Computed values

Compound, Symmetry, Functional, Remark, Mixing enthalpy with respect to Pm Sn₂GeSi₃N₈ and Pm Sn₂GeC₃N₈ [meV atom⁻¹]
Sn2GeSiC2N8, Pm, DFT (LDA), doubtful: the cell and its end members may not have kept one structure, 17.76